DFT results

Calculations on a Zn atom (bonded to 4 O; 3.26 Å from the defect) at interstitial H (charge -1; as H on metal; nearest metals In at 1.7 Å, Ga at 2.7 Å, Zn at 3.0 Å, Zn at 3.3 Å and Ga at 3.5 Å) in low-density amorphous structure of InGaZnO₄ at 5.24 grams per cubic centimetre with HSE06 on r2SCAN geometries (remark: such values missed their lab check; a learned potential made the glass; usually not the lowest form at this charge) yield a C_Q(⁶⁷Zn) of 20.8 MHz.